First-principles data

| Formula | Space group | System | Functional | Remark | Result |
|---|---|---|---|---|---|
| AgCuAu2Sn2 | Cmme | (010) surface, 13.3 Å film | DFT (LDA) | - | E_vac − E_F 4.7 eV |
| CdAl2S3Se | P1, triclinic | Cl_Se, sublattice concentration 1/5 | SevenNet-0 (machine-learned potential) | - | substitutional energy -0.6 eV |
| Mg3Ag4Al | R-3m | neutral Ag vacancy (next to 6 Ag, 1 Al and 7 Mg), 32-atom cell, from the pure elements | DFT-PBEsol | - | formation energy E_f 0.7 eV |
| Co2ZnAl3 | P4/mmm | - | MVS | - | magnetic moment 0.2 μ_B/atom |
| Ta4Ir | I4/m, tetragonal | (100) face, 10.7-Å-thick slab | BEEF-vdW | - | E_vac − E_F 4.0 eV |
| Ti3TaRu2 | P4/mmm, tetragonal | (110) face, 4.3-Å-thick slab | SevenNet-l3i5 (machine-learned potential) | - | surface energy per unit area 1.9 J/m² |
| ordered Ga0.75Al0.25P | I2_12_12_1, orthorhombic | neutral v_P (next to 4 Ga), relative to the pure elements, supercell of 32 atoms | MS1 | doubtful: it includes the strain energy of another functional's geometry | formation energy E_f 3.8 eV |
| layered perovskite Sr2RuO4 | I4/mmm, tetragonal | (001) face, 12.7-Å-thick slab | SevenNet-0 (machine-learned potential) | - | surface energy per unit area 0.6 J/m² |
| ordered YIn1.5Al1.5N4 | P-4, tetragonal | neutral v_In (site 1 of 2), 32-site supercell | TASK | - | total spin magnetic moment of the cell 1 Bohr magnetons; largest atomic spin magnetic moment 0.379 Bohr magnetons |
| Y8PtP3Te4 | R-3m, rhombohedral | - | LAK | doubtful: it includes the strain energy of another functional's geometry | formation energy from the elements -1.6 eV atom⁻¹ |
| BaSbSe2F | P2_1/c, monoclinic | nanosheet, 1-layer | r2SCAN+rVV10 | - | electron affinity 4.2 eV |
| ordered CdS0.4Se0.4Te0.2 | Cm, monoclinic | (010) face, 6.4-Å-thick slab | SCAN+rVV10 | - | electron affinity 4.0 eV |
| LaPtSbO6 | P312, trigonal | neutral Sb_i, 54-site supercell | DFT-r2SCAN | - | maximum atomic displacement in the host lattice 2.072 Å |
| ordered Sn0.125Ge0.125Si0.75 | Amm2, orthorhombic | C_Ge, sublattice concentration 1/4 | DFT-PBEsol | - | substitutional energy 1.8 eV |
| Mo7Cr | R-3m, rhombohedral | neutral Mo_Cr, 32-atom supercell, Cr-rich conditions | DFT-PBEsol | - | formation energy E_f -0.3 eV |
| Fe2Ga2S5 | - | Al_Fe in a sheet, sublattice concentration 1/8 | DFT-HSE06 | not the ground state; doubtful: the cells may be in different spin or electronic states, so their differences needn't come from the stated change | density of electronic states g(E) within roughly 0.4 eV on either side of the Fermi level 0.034 states/eV per atom |
| La3P2 | R-3m, rhombohedral | (11-20) face, 8.3-Å-thick slab | r2SCAN+SOC | - | density of electronic states g(E) within roughly 0.2 eV on either side of the Fermi level 0.825 states/eV per atom |
| ordered MoAs0.5P0.5 | Pmc2_1, orthorhombic | - | DFT-r2SCAN | - | density of electronic states g(E) within roughly 0.4 eV on either side of the Fermi level 0.578 states/eV per atom; modulus of rigidity (Hill average) 100.3 GPa; E_VRH 255.0 GPa; formation energy referenced to the Pnma phases of MoAs and MoP 21.64 meV/atom; Poisson's ratio (Hill) 0.271; polycrystalline longitudinal sound velocity 6.310 km/s |
| SnAu | Pm-3m | (110) surface, 9.9 Å film | DFT-r2SCAN | - | density of electronic states g(E) within roughly 0.2 eV on either side of the Fermi level 0.426 states/eV per atom |
| Pb2SnS2Te | P-3m1 | (10-10) surface, 3.7 Å film | DFT-PBEsol | doubtful: the gap is so narrow that the bands may be crossed or inverted | calculated VBM–CBM gap 0.1 eV |
| RuNi7 | Fm-3m, cubic | Cu_Ru, sublattice concentration 1/4 | MACE-MPA-0 (machine-learned potential) | - | substitutional energy -0.7 eV |
| Zn6S2SeTe3 | Cm | neutral Te vacancy (site 3 of 3), 36-atom cell, from the pure elements | r2SCAN+D3(BJ)+SOC | doubtful: it includes the strain energy of another functional's geometry | formation energy E_f 3.2 eV |
| antifluorite Mg2C | - | - | HLE17 | - | calculated maximum bandgap in the neighbourhood of the Fermi energy 1.285 eV; calculated HOMO-LUMO energy gap ΔE_HL 1.285 eV |
| Pt4PdCu7 | P-3m1 | Cd substituting for Cu (site 1 of 4), 14.3% Cd | MS-PBEl | - | density of electronic states g(E) within roughly 0.4 eV on either side of the Fermi level 0.471 states/eV per atom |